Calculated properties

Formula	Symmetry	System	Functional	Remark	Result
Ta4AlS8	I-4m2	-	HSE06 hybrid DFT	-	DOS near E_F (about ±0.4 eV) 0.385 states/eV per atom
Cu3AsS4	P-43m	substitutional Au on the As site, 1/4 substitution	r2SCAN+SOC	-	DOS near E_F (about ±0.4 eV) 0.494 states/eV per atom
TiPd6In	P4/mmm	neutral missing Pd atom (next to 2 In, 8 Pd and 2 Ti), supercell size: 32 atoms	DFT-LDA	-	DOS near E_F (about ±0.4 eV) 0.461 states/eV per atom
Pd2Au2Cu	C2/m	substitutional Cd on the Pd site (next to 7 Au, 3 Cu and 2 Pd), with 12.5% cadmium	BEEF-vdW	doubtful: the average over energy may be far from the value at the Fermi level itself, and can even change the other way	DOS near E_F (about ±0.4 eV) 0.398 states/eV per atom
Sc2RuZn2	I4/mmm	-	DFT (PBEsol)	-	DOS near E_F (about ±0.4 eV) 0.395 states/eV per atom
Pt3SeTe5	P31m	neutral Te-on-Pt antisite, supercell size: 27 atoms	revTPSS	-	DOS near E_F (about ±0.4 eV) 0.412 states/eV per atom
Ta6VMo5C2N6	Cm	far pair	r2SCAN meta-GGA	-	DOS near E_F (about ±0.4 eV) 0.419 states/eV per atom
AgIn4	I4/mmm	-	r2SCAN meta-GGA	doubtful	DOS near E_F (about ±0.4 eV) 0.380 states/eV per atom
HfZr3Co4	Pmmm	-	HSE12	-	DOS near E_F (about ±0.4 eV) 0.581 states/eV per atom
V6RhGa	Pm-3	substitutional Ag on the Rh site, 1/4 substitution	r2SCAN+rVV10	-	DOS near E_F (about ±0.4 eV) 1.091 states/eV per atom
Sc6Ga2N	Fm-3m	substitutional Al on the Ga site, 1/8 substitution	HSE06 hybrid DFT	-	DOS near E_F (about ±0.4 eV) 0.708 states/eV per atom
La4RhO7	C2/m	neutral La self-interstitial, supercell size: 36 atoms	r2SCAN meta-GGA	-	DOS near E_F (about ±0.4 eV) 0.001 states/eV per atom
Nb3Si2	P4/mbm	substitutional Sn on the Nb site (4-fold site), 1/18 substitution	DFT-LDA	-	DOS near E_F (about ±0.4 eV) 0.530 states/eV per atom
Ni3Sn4	R-3m	neutral Ni-on-Sn antisite (6-fold site), 28-atom cell	DFT (PBEsol)	-	DOS near E_F (about ±0.4 eV) 0.523 states/eV per atom
Ta2MoSi2C5	P3m1	-	r2SCAN meta-GGA	-	DOS near E_F (about ±0.4 eV) 0.408 states/eV per atom
FeCo2Ga	Fm-3m	Pt substituting for Fe, 1 in 8	r2SCAN meta-GGA	-	DOS near E_F (about ±0.4 eV) 0.472 states/eV per atom; spin polarization around the Fermi energy -23.24 %; total spin magnetic moment of the cell 39.04 Bohr magnetons; highest spin moment of any atom 2.908 Bohr magnetons
SrMg9Pd3	P-1	neutral Pd vacancy (next to 8 Mg and 2 Pd), 26-atom cell	DFT (PBEsol)	-	DOS near E_F (about ±0.4 eV) 0.481 states/eV per atom
Mg3HfCo8	P3m1	neutral Mg-on-Co antisite (site 3 of 4), supercell size: 36 atoms	r2SCAN+rVV10	-	DOS near E_F (about ±0.4 eV) 0.771 states/eV per atom; spin polarization around the Fermi energy -51.25 %; total spin magnetic moment of the cell 33.82 Bohr magnetons; highest spin moment of any atom 1.853 Bohr magnetons
SrMg5Zn2	Immm	neutral missing Mg atom (10-fold site), supercell size: 24 atoms	DFT (PBEsol)	-	DOS near E_F (about ±0.4 eV) 0.502 states/eV per atom
YPd7Si2	I4/mmm	neutral interstitial O, supercell size: 30 atoms	SCAN+rVV10	-	DOS near E_F (about ±0.4 eV) 0.273 states/eV per atom
V8Ga2C3N3	P-3m1	-	SG4	-	DOS near E_F (about ±0.4 eV) 0.624 states/eV per atom
V2W3C2N3	P3m1	substitutional Mo on the W site (site 3 of 3), 1/12 substitution	DFT (PBEsol)	-	DOS near E_F (about ±0.4 eV) 0.255 states/eV per atom
La3In4Ge	I4/mcm	substitutional Sn on the In site, 1/16 substitution	HSE03	doubtful: the cells may differ in a second way, such as a distortion that only some of them made, so their differences needn't come from the stated change	DOS near E_F (about ±0.4 eV) 0.507 states/eV per atom
D019 WIr3	P63/mmc	substitutional Mn on the W site, with 25% manganese	DFT-LDA	-	DOS near E_F (about ±0.4 eV) 0.672 states/eV per atom; spin polarization around the Fermi energy 24.57 %; total spin magnetic moment of the cell 2.574 Bohr magnetons; highest spin moment of any atom 2.419 Bohr magnetons
Y5ZrN6	C2/m	B substituting for N (site 1 of 2), 1 in 18	r2SCAN+D3(BJ)	-	DOS near E_F (about ±0.4 eV) 0.124 states/eV per atom
CuAl2-type AgIn2	-	substitutional Ni on the In site, 1/16 substitution	r2SCAN+rVV10	-	DOS near E_F (about ±0.4 eV) 0.380 states/eV per atom
Nb2W2S7Te	P3m1	neutral Te-on-S antisite (site 1 of 7), supercell size: 36 atoms	r2SCAN+D3(BJ)	-	DOS near E_F (about ±0.4 eV) 0.426 states/eV per atom
La3Pt2In3	P-62m	substitutional Ca on the La site, 1/9 substitution	optB88-vdW	-	DOS near E_F (about ±0.4 eV) 0.642 states/eV per atom
TaCoSi	Pnma	-	DFT-LDA	-	DOS near E_F (about ±0.4 eV) 0.472 states/eV per atom
YRuGa3	Pm-3m	substitutional In on the Ga site (10-fold site), 1/18 substitution	OFR2	-	DOS near E_F (about ±0.4 eV) 0.424 states/eV per atom
ZrCuGaGe	P4/nmm	-	DFT-LDA	-	DOS near E_F (about ±0.4 eV) 0.494 states/eV per atom
infinite-layer LaNiO2	-	substitutional Cl on the O site, 1/16 substitution	HSE06 hybrid DFT	-	DOS near E_F (about ±0.4 eV) 0.072 states/eV per atom; total spin magnetic moment of the cell 0.000 Bohr magnetons; highest spin moment of any atom 1.091 Bohr magnetons